Relaxed structures from a DFT study of these cases:
- tetrakis(dimethylamido)hafnium adsorbed on a full inhibitor layer of trimethoxy(propyl)silane (bound by Si(nPr)(OMe)3 → SiC6H15O3* + ½ H2; 1.4 per nm²) on bare Co(0001)
- the reaction [C3H9O3Si]* + Hf(NMe2)4 → NMe2* + [C3H9O3Si]Hf(NMe2)3* (Hf(NMe2)4 = tetrakis(dimethylamido)hafnium) at a full inhibitor layer of trimethoxy(propyl)silane (bound by Si(nPr)(OMe)3 → SiC6H15O3* + ½ H2; 1.4 per nm²) on bare Co(0001)
- the reaction Hf(NMe2)4 → C8H23HfN4* + H* (by C-H scission; Hf(NMe2)4 = tetrakis(dimethylamido)hafnium) at a full inhibitor layer of trimethoxy(propyl)silane (bound by Si(nPr)(OMe)3 → SiC6H15O3* + ½ H2; 1.4 per nm²) on bare Co(0001)
- tetrakis(dimethylamido)hafnium adsorbed on a full inhibitor layer of trimethoxy(propyl)silane (bound by Si(nPr)(OMe)3 → SiC6H15O3* + ½ H2; 1.4 per nm²), less one molecule per cell, on bare Co(0001)
- the reaction Hf(NMe2)4 → Hf(NMe2)3* + NMe2* (Hf(NMe2)4 = tetrakis(dimethylamido)hafnium) at a full inhibitor layer of trimethoxy(propyl)silane (bound by Si(nPr)(OMe)3 → SiC6H15O3* + ½ H2; 1.4 per nm²), less one molecule per cell, on bare Co(0001)
- the reaction Hf(NMe2)4 → C8H23HfN4* + H* (by C-H scission; Hf(NMe2)4 = tetrakis(dimethylamido)hafnium) at a full inhibitor layer of trimethoxy(propyl)silane (bound by Si(nPr)(OMe)3 → SiC6H15O3* + ½ H2; 1.4 per nm²), less one molecule per cell, on bare Co(0001)
- the reaction [C3H9O3Si]* + Hf(NMe2)4 → NMe2* + [C3H9O3Si]Hf(NMe2)3* (Hf(NMe2)4 = tetrakis(dimethylamido)hafnium) at a full inhibitor layer of trimethoxy(propyl)silane (bound by Si(nPr)(OMe)3 → SiC6H15O3* + ½ H2; 1.4 per nm²), less one molecule per cell, on bare Co(0001)

They can include metastable forms and reference structures, such as a clean host or a free molecule. Learned potentials proposed many of the starting structures, and made any amorphous part.

A slab (C20Co112H54HfN4O6Si2, net moment 199.2 μB), relaxed in r2SCAN+rVV10 with the first 56 atoms held:
199
Lattice="13.0347 0 0 -6.5174 11.2884 0 0 0 27.5" pbc="T T F"
Co 3.724 0.537 6
Co 10.242 0.537 6
Co -0.466 1.344 6
Co 6.052 1.344 6
Co 1.862 2.15 6
Co 8.38 2.15 6
Co 4.19 2.957 6
Co 10.707 2.957 6
Co 0 3.763 6
Co 6.517 3.763 6
Co 2.328 4.569 6
Co 8.845 4.569 6
Co -1.862 5.375 6
Co 4.655 5.375 6
Co 0.465 6.182 6
Co 6.983 6.182 6
Co -3.724 6.988 6
Co 2.793 6.988 6
Co -1.397 7.794 6
Co 5.121 7.794 6
Co 0.931 8.601 6
Co 7.448 8.601 6
Co -3.259 9.407 6
Co 3.259 9.407 6
Co -0.931 10.213 6
Co 5.586 10.213 6
Co -5.121 11.02 6
Co 1.397 11.02 6
Co 5.121 0.269 8.001
Co 11.638 0.269 8.001
Co 0.931 1.075 8.001
Co 7.448 1.075 8.001
Co 3.259 1.881 8.001
Co 9.776 1.881 8.001
Co -0.931 2.688 8.001
Co 5.586 2.688 8.001
Co 1.397 3.494 8.001
Co 7.914 3.494 8.001
Co 3.724 4.3 8.001
Co 10.242 4.3 8.001
Co -0.465 5.107 8.001
Co 6.052 5.107 8.001
Co 1.862 5.913 8.001
Co 8.38 5.913 8.001
Co -2.328 6.719 8.001
Co 4.19 6.719 8.001
Co 0 7.526 8.001
Co 6.517 7.526 8.001
Co -4.19 8.332 8.001
Co 2.328 8.332 8.001
Co -1.862 9.138 8.001
Co 4.655 9.138 8.001
Co 0.466 9.945 8.001
Co 6.983 9.945 8.001
Co -3.724 10.751 8.001
Co 2.793 10.751 8.001
Co 10.25 0.564 10.035
Co 6.043 1.343 10.036
Co -0.459 1.361 10.031
Co 4.185 2.969 10.038
Co 7.009 6.179 10.041
Co -1.393 7.783 10.047
Co 3.254 9.399 10.043
Co -0.937 10.212 10.027
Co 5.597 10.221 10.024
Co 1.397 11.026 10.017
Co 3.714 0.536 10.063
Co 1.863 2.18 10.064
Co 8.388 2.168 10.08
Co 10.694 2.985 10.095
Co 0.014 3.77 10.055
Co 6.537 3.762 10.056
Co 2.323 4.588 10.092
Co 8.861 4.561 10.144
Co -1.881 5.367 10.091
Co 4.655 5.394 10.064
Co 0.491 6.177 10.062
Co -3.714 7.015 10.081
Co 2.795 6.989 10.137
Co 5.117 7.784 10.053
Co 0.944 8.593 10.052
Co 7.463 8.611 10.054
Co -3.269 9.436 10.09
Co -5.106 11.031 10.075
Co 11.672 0.281 11.93
Co 7.425 1.048 11.935
Co 5.559 2.672 11.94
Co -0.472 5.118 11.949
Co 6.061 5.097 11.933
Co 6.534 7.53 11.929
Co -1.821 9.139 11.943
Co 4.672 9.168 11.928
Co 0.458 9.959 11.919
Co 2.801 10.765 11.895
Co 5.112 0.264 11.956
Co 0.922 1.079 11.967
Co 3.27 1.838 11.979
Co 9.784 1.835 12.032
Co -0.943 2.708 11.961
Co 3.742 4.261 11.984
Co 8.375 5.967 12.011
Co 0.005 7.512 11.961
Co -4.168 8.402 12.041
Co 2.321 8.401 12.045
Co 6.96 9.949 11.961
Co 1.387 3.488 12.071
Co 7.859 3.468 12.071
Co -2.322 6.701 12.065
Co 4.241 6.738 12.062
Co 1.84 5.956 12.237
Co -3.767 10.737 12.189
Co 10.268 4.303 12.348
H 2.304 0.884 13.029
C 2.357 4.572 13.466
C 9.702 5.755 13.507
H 8.554 5.769 13.699
H 0.797 3.068 13.802
H 3.415 4.476 13.847
H -4.202 8.499 13.877
C -4.169 9.639 13.941
O 9.551 1.488 14.159
Si 9.6 3.194 14.173
Si 2.45 6.893 14.154
H -1.466 9.274 14.193
H -1.624 11.053 14.209
O 7.956 3.525 14.306
O 4.123 6.679 14.314
O 2.405 8.594 14.294
H -5.192 9.889 14.255
C 1.454 3.795 14.395
H 1.057 10.151 14.364
H -2.358 7.332 14.601
H 4.996 8.55 14.602
H 11.441 0.756 14.655
H 3.594 10.875 14.67
H 0.718 4.471 14.831
C -2.795 6.346 14.814
C -1.883 10.127 14.766
C 10.384 0.616 14.915
H 7.046 1.744 14.891
H 6.009 7.129 14.948
H 2.906 2.308 14.994
H 6.055 3.218 14.987
C 5.001 7.542 15.031
C 1.366 9.29 14.972
N -3.288 9.999 15.023
C 7.055 2.809 15.148
H 0.505 8.642 15.146
H -1.96 5.739 15.169
H -0.888 2.906 15.358
C 2.18 2.987 15.451
O 1.701 6.425 15.556
H 8.387 7.189 15.559
O 10.171 3.491 15.698
H -1.315 10.153 15.713
C 9.166 6.495 15.891
H 1.741 9.657 15.933
H 10.238 0.798 15.983
H 1.491 2.385 16.048
H 0.592 0.069 16.127
C -1.533 3.321 16.139
H 2.715 3.662 16.125
H 8.698 5.532 16.097
H 4.711 7.596 16.083
H 7.347 2.934 16.194
H 5.875 10.097 16.181
H -1.113 4.284 16.45
H -1.257 7.912 16.613
H 5.18 0.923 16.695
H -3.454 6.884 16.822
C 6.576 10.672 16.804
C 2.184 6.679 16.859
H -1.516 2.643 16.998
H 2.39 7.743 17.025
Hf -3.601 10.193 17.035
H 4.467 2.478 17.117
H 3.102 6.113 17.055
H 12.5 0.008 17.49
C 4.609 1.445 17.469
N -5.527 9.815 17.512
H 1.422 6.361 17.575
N 3.347 0.786 17.728
C -1.283 8.064 17.693
H 6.169 8.223 17.876
H -0.3 8.455 18.004
N -2.355 8.955 18.069
H -1.396 7.073 18.159
H 5.24 1.495 18.371
H 2.36 2.538 18.392
C 6.859 8.893 18.411
C 2.573 1.506 18.714
H 1.615 1.01 18.893
H 7.6 8.27 18.914
H 6.271 9.417 19.18
C -2.405 9.157 19.505
H 3.1 1.577 19.68
H -3.199 9.864 19.775
H -1.461 9.562 19.899
H -2.612 8.217 20.039

A slab (C20Co112H54HfN4O6Si2, net moment 200.4 μB), relaxed in r2SCAN+rVV10 with the first 56 atoms held:
199
Lattice="13.0347 0 0 -6.5174 11.2884 0 0 0 27.5" pbc="T T F"
Co 3.724 0.537 6
Co 10.242 0.537 6
Co -0.466 1.344 6
Co 6.052 1.344 6
Co 1.862 2.15 6
Co 8.38 2.15 6
Co 4.19 2.957 6
Co 10.707 2.957 6
Co 0 3.763 6
Co 6.517 3.763 6
Co 2.328 4.569 6
Co 8.845 4.569 6
Co -1.862 5.375 6
Co 4.655 5.375 6
Co 0.465 6.182 6
Co 6.983 6.182 6
Co -3.724 6.988 6
Co 2.793 6.988 6
Co -1.397 7.794 6
Co 5.121 7.794 6
Co 0.931 8.601 6
Co 7.448 8.601 6
Co -3.259 9.407 6
Co 3.259 9.407 6
Co -0.931 10.213 6
Co 5.586 10.213 6
Co -5.121 11.02 6
Co 1.397 11.02 6
Co 5.121 0.269 8.001
Co 11.638 0.269 8.001
Co 0.931 1.075 8.001
Co 7.448 1.075 8.001
Co 3.259 1.881 8.001
Co 9.776 1.881 8.001
Co -0.931 2.688 8.001
Co 5.586 2.688 8.001
Co 1.397 3.494 8.001
Co 7.914 3.494 8.001
Co 3.724 4.3 8.001
Co 10.242 4.3 8.001
Co -0.465 5.107 8.001
Co 6.052 5.107 8.001
Co 1.862 5.913 8.001
Co 8.38 5.913 8.001
Co -2.328 6.719 8.001
Co 4.19 6.719 8.001
Co 0 7.526 8.001
Co 6.517 7.526 8.001
Co -4.19 8.332 8.001
Co 2.328 8.332 8.001
Co -1.862 9.138 8.001
Co 4.655 9.138 8.001
Co 0.466 9.945 8.001
Co 6.983 9.945 8.001
Co -3.724 10.751 8.001
Co 2.793 10.751 8.001
Co 10.249 0.545 10.048
Co 6.056 1.34 10.04
Co 4.189 2.965 10.048
Co 0.484 6.182 10.04
Co 6.999 6.182 10.041
Co 0.947 8.599 10.045
Co 7.452 8.619 10.029
Co 5.595 10.223 10.045
Co 1.407 11.027 10.043
Co 3.722 0.532 10.076
Co -0.46 1.342 10.055
Co 1.863 2.176 10.079
Co 8.386 2.172 10.072
Co 10.717 2.97 10.052
Co 0.02 3.764 10.059
Co 6.537 3.762 10.063
Co 2.33 4.575 10.081
Co 8.847 4.559 10.129
Co -1.877 5.381 10.062
Co 4.647 5.386 10.072
Co -3.716 6.996 10.059
Co 2.809 6.986 10.1
Co -1.404 7.813 10.06
Co 5.112 7.79 10.055
Co -3.251 9.44 10.104
Co 3.256 9.41 10.059
Co -0.934 10.203 10.056
Co -5.1 11.027 10.08
Co 5.565 2.686 11.936
Co -0.495 5.129 11.923
Co 6.051 5.098 11.935
Co -0.019 7.515 11.931
Co 6.525 7.549 11.927
Co 4.654 9.169 11.95
Co 0.476 9.93 11.938
Co 5.164 0.288 11.957
Co 11.638 0.286 11.992
Co 0.935 1.052 11.993
Co 7.47 1.053 11.961
Co 3.263 1.848 11.983
Co 9.79 1.882 12.01
Co -0.959 2.684 11.955
Co 3.721 4.264 12.005
Co 1.862 5.896 12.046
Co 8.355 5.958 12.031
Co 2.311 8.327 12.006
Co -4.228 8.361 11.952
Co 6.973 9.959 11.973
Co 2.807 10.757 11.974
Co 1.35 3.507 12.084
Co 7.882 3.462 12.112
Co 10.25 4.313 12.128
Co -2.346 6.71 12.052
Co 4.231 6.742 12.062
Co -1.869 9.145 12.071
Co -3.681 10.732 12.228
H 2.297 0.862 13.047
C 9.696 5.737 13.428
H 8.543 5.678 13.661
H 0.703 3.19 13.797
C 2.366 4.725 13.78
H -2.075 8.858 13.837
H 3.364 4.203 13.893
H 5.355 0.661 14.026
C -2.846 9.705 13.961
Si 9.196 2.117 14.151
O 4.34 6.636 14.223
O 8.044 3.359 14.32
H -3.755 9.178 14.281
H -0.065 7.682 14.419
C 1.33 3.83 14.493
H 2.326 10.26 14.456
H -0.354 10.436 14.5
H 6.186 7.442 14.581
Si 2.818 6.235 14.736
O 1.984 7.653 14.69
H 6.167 2.613 14.824
C -2.777 5.824 14.836
H -1.883 6.459 14.832
C -1.124 11.155 14.817
H 4.823 8.553 14.878
O 8.373 0.926 14.993
H 2.65 2.205 14.986
H 0.555 4.455 14.954
C 5.17 7.519 14.979
H 6.896 9.697 15.035
N -2.402 10.547 15.02
O 10.481 2.486 15.146
H 6.428 4.349 15.081
H -2.424 4.824 15.115
C 6.892 3.362 15.156
C 0.675 7.765 15.227
H -5.293 11.22 15.209
C 2.464 10.973 15.284
C 1.937 2.864 15.491
H 3.541 11.074 15.466
H -4.114 7.349 15.619
H 5.762 0.368 15.72
H 0.572 8.745 15.696
C -5.873 10.472 15.771
H 1.165 2.241 15.949
H 8.358 5.692 15.86
C 9.245 6.331 15.858
H 0.473 6.99 15.974
H 5.167 7.218 16.03
H 6.231 10.967 16.092
H 7.171 3.157 16.194
H 1.991 10.557 16.18
H 2.463 3.406 16.275
O 2.869 5.803 16.321
C 10.329 2.615 16.551
H -1.677 8.135 16.736
H 9.732 3.499 16.807
H -3.376 6.338 16.868
N -5.11 9.944 16.889
Hf -3.247 10.706 16.913
H 9.846 1.735 16.99
H 11.322 2.729 16.992
H 6.982 8.062 17.066
H 2.729 7.719 17.151
H 5.274 1.606 17.368
C 2.845 6.67 17.443
H 4.273 3.053 17.543
C 7.217 8.956 17.662
C -1.494 8.347 17.793
N 3.267 1.212 17.876
C 4.451 2.042 17.943
H -0.404 8.404 17.942
H 3.776 6.563 18.005
H 6.265 9.352 18.05
H 2.012 6.394 18.095
N -2.148 9.573 18.194
H 1.934 2.775 18.398
H -1.854 7.483 18.374
H 7.826 8.638 18.51
H 1.304 1.132 18.612
C 2.201 1.75 18.695
H 4.805 2.157 18.98
C -1.885 9.873 19.587
H 2.492 1.788 19.757
H -0.805 9.96 19.782
H -2.358 10.815 19.872
H -2.269 9.083 20.249

A slab (C12Co112H30O6Si2, net moment 200.2 μB), relaxed in r2SCAN+rVV10 with the first 56 atoms held:
162
Lattice="13.0347 0 0 -6.5174 11.2884 0 0 0 25" pbc="T T F"
Co 3.724 0.537 6
Co 10.242 0.537 6
Co -0.466 1.344 6
Co 6.052 1.344 6
Co 1.862 2.15 6
Co 8.38 2.15 6
Co 4.19 2.957 6
Co 10.707 2.957 6
Co 0 3.763 6
Co 6.517 3.763 6
Co 2.328 4.569 6
Co 8.845 4.569 6
Co -1.862 5.375 6
Co 4.655 5.375 6
Co 0.465 6.182 6
Co 6.983 6.182 6
Co -3.724 6.988 6
Co 2.793 6.988 6
Co -1.397 7.794 6
Co 5.121 7.794 6
Co 0.931 8.601 6
Co 7.448 8.601 6
Co -3.259 9.407 6
Co 3.259 9.407 6
Co -0.931 10.213 6
Co 5.586 10.213 6
Co -5.121 11.02 6
Co 1.397 11.02 6
Co 5.121 0.269 8.001
Co 11.638 0.269 8.001
Co 0.931 1.075 8.001
Co 7.448 1.075 8.001
Co 3.259 1.881 8.001
Co 9.776 1.881 8.001
Co -0.931 2.688 8.001
Co 5.586 2.688 8.001
Co 1.397 3.494 8.001
Co 7.914 3.494 8.001
Co 3.724 4.3 8.001
Co 10.242 4.3 8.001
Co -0.465 5.107 8.001
Co 6.052 5.107 8.001
Co 1.862 5.913 8.001
Co 8.38 5.913 8.001
Co -2.328 6.719 8.001
Co 4.19 6.719 8.001
Co 0 7.526 8.001
Co 6.517 7.526 8.001
Co -4.19 8.332 8.001
Co 2.328 8.332 8.001
Co -1.862 9.138 8.001
Co 4.655 9.138 8.001
Co 0.466 9.945 8.001
Co 6.983 9.945 8.001
Co -3.724 10.751 8.001
Co 2.793 10.751 8.001
Co 3.729 0.544 10.049
Co 10.244 0.541 10.04
Co 0.489 6.182 10.038
Co 7.007 6.184 10.048
Co -1.396 7.795 10.036
Co 7.454 8.622 10.044
Co -0.93 10.213 10.044
Co 5.59 10.225 10.045
Co -0.47 1.349 10.055
Co 6.055 1.341 10.056
Co 1.866 2.18 10.084
Co 8.377 2.172 10.072
Co 4.196 2.97 10.054
Co 10.719 2.976 10.057
Co 0.027 3.762 10.073
Co 6.54 3.758 10.074
Co 2.336 4.578 10.085
Co 8.849 4.555 10.141
Co -1.875 5.378 10.065
Co 4.653 5.389 10.073
Co -3.723 6.993 10.075
Co 2.81 7.001 10.126
Co 5.119 7.79 10.057
Co 0.956 8.603 10.066
Co -3.258 9.417 10.053
Co 3.249 9.404 10.074
Co -5.116 11.036 10.054
Co 1.404 11.029 10.051
Co -0.491 5.127 11.928
Co 6.065 5.094 11.942
Co -0.031 7.514 11.926
Co 6.546 7.553 11.935
Co 4.663 9.17 11.947
Co 5.126 0.264 11.981
Co 11.628 0.282 11.985
Co 7.452 1.044 11.98
Co 0.931 1.071 11.966
Co 3.267 1.845 11.967
Co 9.787 1.881 11.979
Co -0.96 2.695 11.975
Co 5.569 2.674 11.961
Co 3.736 4.273 12.016
Co 1.855 5.889 12.037
Co 8.366 5.953 12.047
Co -2.338 6.732 12.045
Co -4.179 8.384 11.987
Co -1.86 9.137 11.969
Co 0.449 9.949 11.952
Co 6.986 9.96 11.977
Co -3.722 10.76 11.985
Co 2.8 10.759 11.976
Co 1.374 3.493 12.127
Co 7.89 3.451 12.132
Co 4.249 6.737 12.059
Co 2.295 8.324 12.096
Co 10.25 4.331 12.152
C -3.295 5.776 13.447
H 8.593 5.817 13.71
C 2.382 4.772 13.771
H 0.806 3.152 13.872
H 3.421 4.34 13.898
Si 9.351 2.184 14.142
O 4.334 6.691 14.245
O 8.092 3.311 14.336
H -0.071 7.626 14.395
O 2.005 7.845 14.386
H 2.775 10.362 14.421
C 1.43 3.829 14.537
Si 2.752 6.375 14.632
H 6.155 7.565 14.566
H 6.338 2.287 14.812
H -1.627 5.733 14.802
C -2.706 5.914 14.837
H 4.768 8.647 14.826
H 0.558 9.232 14.817
H -2.544 8.08 14.888
C 0.721 8.16 14.938
H 2.884 2.297 14.97
O 10.678 2.737 14.982
H 0.652 4.413 15.04
C 5.14 7.627 14.966
O 8.74 0.961 15.095
H 6.332 4.052 15.056
C 6.931 3.143 15.151
C 2.916 11.038 15.281
H 3.996 11.192 15.409
C 2.147 2.902 15.508
H 9.901 5.126 15.465
C -2.999 7.274 15.471
H -4.075 7.467 15.497
H 1.442 2.219 15.987
H 5.15 7.367 16.027
H 0.679 7.889 15.996
H 7.218 2.988 16.193
O 2.592 6.073 16.234
H 2.516 10.544 16.172
H 2.66 3.481 16.277
C 10.692 2.809 16.399
H -2.619 7.315 16.495
H -1.491 3.423 16.7
H 10.797 1.816 16.846
H 9.777 3.266 16.796
H 2.852 8.024 16.953
C 2.727 6.995 17.305
H 3.595 6.723 17.91
H 1.836 6.946 17.935

A slab (C20Co112H54HfN4O6Si2, net moment 199.4 μB), relaxed in r2SCAN+rVV10 with the first 56 atoms held:
199
Lattice="13.0347 0 0 -6.5174 11.2884 0 0 0 27.5" pbc="T T F"
Co 3.724 0.537 6
Co 10.242 0.537 6
Co -0.466 1.344 6
Co 6.052 1.344 6
Co 1.862 2.15 6
Co 8.38 2.15 6
Co 4.19 2.957 6
Co 10.707 2.957 6
Co 0 3.763 6
Co 6.517 3.763 6
Co 2.328 4.569 6
Co 8.845 4.569 6
Co -1.862 5.375 6
Co 4.655 5.375 6
Co 0.465 6.182 6
Co 6.983 6.182 6
Co -3.724 6.988 6
Co 2.793 6.988 6
Co -1.397 7.794 6
Co 5.121 7.794 6
Co 0.931 8.601 6
Co 7.448 8.601 6
Co -3.259 9.407 6
Co 3.259 9.407 6
Co -0.931 10.213 6
Co 5.586 10.213 6
Co -5.121 11.02 6
Co 1.397 11.02 6
Co 5.121 0.269 8.001
Co 11.638 0.269 8.001
Co 0.931 1.075 8.001
Co 7.448 1.075 8.001
Co 3.259 1.881 8.001
Co 9.776 1.881 8.001
Co -0.931 2.688 8.001
Co 5.586 2.688 8.001
Co 1.397 3.494 8.001
Co 7.914 3.494 8.001
Co 3.724 4.3 8.001
Co 10.242 4.3 8.001
Co -0.465 5.107 8.001
Co 6.052 5.107 8.001
Co 1.862 5.913 8.001
Co 8.38 5.913 8.001
Co -2.328 6.719 8.001
Co 4.19 6.719 8.001
Co 0 7.526 8.001
Co 6.517 7.526 8.001
Co -4.19 8.332 8.001
Co 2.328 8.332 8.001
Co -1.862 9.138 8.001
Co 4.655 9.138 8.001
Co 0.466 9.945 8.001
Co 6.983 9.945 8.001
Co -3.724 10.751 8.001
Co 2.793 10.751 8.001
Co 3.731 0.556 10.044
Co 10.244 0.566 10.029
Co 6.05 1.354 10.03
Co 0.474 6.172 10.047
Co 7.011 6.179 10.037
Co 7.464 8.606 10.034
Co -3.244 9.415 10.038
Co -0.923 10.214 10.031
Co 5.599 10.224 10.02
Co -5.115 11.038 10.029
Co 1.397 11.026 10.032
Co -0.472 1.38 10.057
Co 1.879 2.182 10.084
Co 8.39 2.168 10.065
Co 4.197 2.97 10.06
Co 10.736 3.009 10.096
Co 0.019 3.761 10.121
Co 6.534 3.758 10.065
Co 2.318 4.581 10.074
Co -1.893 5.378 10.14
Co 4.646 5.389 10.063
Co -3.698 6.992 10.094
Co 2.804 7.001 10.108
Co -1.401 7.773 10.066
Co 5.122 7.787 10.059
Co 0.95 8.599 10.057
Co 3.257 9.412 10.056
Co 8.86 4.543 10.153
Co 5.132 0.255 11.942
Co 11.626 0.272 11.921
Co 0.934 1.029 11.927
Co 7.441 1.06 11.939
Co 6.072 5.107 11.919
Co 6.541 7.547 11.941
Co 4.679 9.173 11.929
Co 0.465 9.974 11.941
Co -3.707 10.745 11.937
Co 2.802 10.803 11.931
Co 3.252 1.859 12.03
Co 9.809 1.917 12.006
Co 5.573 2.662 12.034
Co 3.667 4.293 12.003
Co -0.456 5.145 11.964
Co 8.37 5.938 12.008
Co 0.043 7.533 11.976
Co -4.193 8.389 11.959
Co -1.847 9.179 11.975
Co 6.987 9.942 11.952
Co 7.844 3.426 12.081
Co 1.862 5.934 12.054
Co 4.243 6.729 12.055
Co 2.336 8.396 12.053
Co -0.919 2.666 12.165
Co 1.368 3.444 12.162
Co -2.309 6.772 12.234
Co 10.234 4.276 12.344
H -1.283 7.912 12.983
C 4.253 2.942 13.42
C 9.67 5.681 13.562
H 8.541 5.888 13.744
N 0.284 2.888 13.757
H 4.192 4.024 13.76
H 0.813 0.816 13.987
Si 2.532 6.72 14.07
H 2.562 11.187 14.099
Si 9.582 2.986 14.183
H -0.091 4.929 14.179
O 4.225 6.605 14.225
O 7.936 3.298 14.283
H 3.09 1.392 14.386
C -2.617 6.559 14.359
O 2.324 8.392 14.376
H 4.331 11.122 14.386
C 0.459 1.688 14.564
C 3.901 2.093 14.64
H 6.116 7.26 14.645
H 0.839 9.81 14.567
C -0.053 3.957 14.684
H -1.638 6.237 14.707
H -4.189 7.996 14.689
C 9.881 0.102 14.821
H 4.74 1.433 14.881
H 6.874 1.621 14.876
H 0.312 8.156 14.911
H 4.841 8.466 14.932
H -0.494 1.382 15.028
C 5.097 7.406 15.017
H -2.57 8.615 14.998
C 1.143 8.86 15.02
C -3.206 7.731 15.094
O 9.851 1.484 15.192
C 7.053 2.657 15.187
H 6.112 3.2 15.16
H -1.022 3.781 15.159
H 1.181 1.857 15.372
H 0.705 4.051 15.467
O 1.914 6.044 15.455
H 2.687 3.607 15.595
H 3.191 10.783 15.71
O 9.943 3.668 15.827
H 8.439 5.107 15.773
C 3.497 2.923 15.854
H 5.046 7.093 16.064
H 1.342 9.013 16.087
H 7.467 2.674 16.199
H 4.333 3.537 16.201
H -3.318 7.526 16.166
C 9.191 4.716 16.454
H 3.175 2.29 16.686
H -3.17 5.513 16.757
C 2.345 6.412 16.752
H 2.851 7.384 16.766
H -6.148 10.998 16.816
H 7.991 0.185 16.971
H -1.101 4.95 16.969
H 3.034 5.658 17.15
H 4.805 9.561 17.124
Hf 10.379 1.995 17.226
H 8.69 4.315 17.341
H 1.475 6.472 17.411
H 0.331 1.345 17.497
C -0.059 0.332 17.619
N 11.527 0.333 17.596
H 6.71 1.073 17.792
C 7.722 0.661 17.919
H 3.404 10.295 17.925
C 4.497 10.299 17.882
C -0.89 4.609 17.981
H 0.203 4.512 18.075
N 8.673 1.693 18.281
N -1.549 3.355 18.26
H -6.197 11.224 18.574
H -1.205 5.394 18.686
H 1.144 11.161 18.684
H 4.86 9.933 18.855
H 7.281 2.847 19.371
C 8.27 2.38 19.491
C -1.228 2.898 19.604
H -0.144 2.761 19.737
H 8.984 3.166 19.744
H 11.328 1.937 19.82
H 8.203 1.693 20.347
H -1.566 3.619 20.363
